DFT (r2SCAN) gives Co substituting for Ni at the Σ5 (210)[001] symmetric tilt grain boundary in CsCl-type NiAl (most stable site, one solute atom per 0.73 nm²) a shortest Co-Al distance from the solute of 2.47 Å, a shortest Co-Ni distance from the solute of 2.71 Å, a Bader charge of the Co solute of -1.71 e, a Hirshfeld magnetic moment of the Co solute of 1.06 μB and a Voronoi volume of the Co solute of 11.8 Å³.